First-principles data

compound, space group, case, theory, calculated bandgap [eV]
orthorhombic TaSiCSn, "Pmm2, No. 25", -, PBEsol, 0.00
monoclinic NaAgTa2N4, "C2, No. 5", atomic ordering with I-4 symmetry, r2SCAN, 2.06
Ni2CuTi5, Imm2, on the lattice of Ni2CuAl5, HSE06, 0.00
monoclinic CaCoS2O8, "C2/m, No. 12", [100] axis strained uniaxially by -1%, evGW@r2SCAN, 8.00
monoclinic RuCu2O2F4, "C2/m, No. 12", -, SOGGA11-X, 3.00
orthorhombic CsLaCdS3, "Cmcm, No. 63", -, CAM-B3LYP, 6.55
trigonal In3AlP3As, "P3m1, No. 156", "-2.25% biaxial strain parallel to (0001), zero out-of-plane strain", DD-r2SCANH, 1.64
trigonal ZrTiSnS6, "P3m1, No. 156", -, HSE06, 1.32
orthorhombic Ti3TaCo4Cu4, "Pmm2, No. 25", -, PBEsol, 0.00
orthorhombic IrNO2F6, "Cmmm, No. 65", -, HSE06+D3, 1.85
tetragonal AuGaS2, "P4_2/m, No. 84", with the lattice vectors of AuAlS2, HSE06, 4.05
orthorhombic CaPdAl4, "Cmcm, No. 63", -, PBEsol, 0.00
monoclinic Ag5Sn3, "C2/m, No. 12", -, HSE03, 0.00
NbPdSi, Pnma, +1.2% biaxial strain in the (010) plane, HSE06, 0.00
Rb3KZn2Pb2, Pm, "-2.25% biaxial strain in the (001) plane, other dimensions held", GLLB-SC, 1.07
In3Ga4N3As4, R3m, -, r2SCAN, 0.00